DFT results

| crystal | case | theory | result |
|---|---|---|---|
| gaseous SbHF2 | name: difluorohydridoantimony | ωB97M-V//ωB97X-D3(BJ) | Sb 5p share of the extra electron's orbital in the relaxed anion 88 %; F 2p share of the extra electron's orbital in the relaxed anion 11 %; root-mean-square radius of the extra electron's orbital in the relaxed anion 1.8 Å |
| gaseous SbI3 | name: antimony triiodide | ωB97M-V//ωB97X-D3(BJ) | Sb 5p share of the extra electron's orbital in the relaxed anion 68 %; I 5p share of the extra electron's orbital in the relaxed anion 30 %; root-mean-square radius of the extra electron's orbital in the relaxed anion 2.3 Å |